Simulation summary

At the r2SCAN ΔSCF on HSE06 geometries level, a Zr atom (bonded to 7 O at 1.99 to 2.35 Å; 2.0 Å from the defect's centre; 2.4 Å into the amorphous ZrO2 from the interface) at an O vacancy (charge +2; 4.2 Å into the amorphous ZrO2 from the interface) in a stack of a-ZrO2 on a-Al2O3 (remark: atoms' shifts narrowly missed their lab check; one small model of the interface; includes a wider rearrangement of the stack; atoms move off their sites) shows an EB(Zr 3d, with defect) − EB(Zr 3d, same atom without defect) of 0.20 eV.